PET-OMat-S (machine-learned potential) run on Co2Ag2CuIr (C2/m) finished: volume = 14 Å³ per atom
HSE06 run on Pb4SrBaO6 (Amm2), in the unit cell of BaSrSn4O6 finished: calculated smallest direct gap = 2.019 eV, hole mass (harmonic mean over directions) = 0.460 m_e
PBEsol+DMFT run on Ni2Au2TeO6 (C2/m) (remark: not the ground state) finished: largest lasting moment of a d shell in the paramagnet = 1.866 μB, largest instantaneous moment of a d shell = 1.907 μB
vdW-DF3-opt2 run on ThSi2-type YSi2, (110) in-plane biaxial strain of -0.5% finished: density of states within about 0.2 eV of the Fermi level = 0.382 states/eV per atom, energy relative to the unstrained cell = 0.665 meV/atom, mean in-plane stress, positive in tension = -0.983 GPa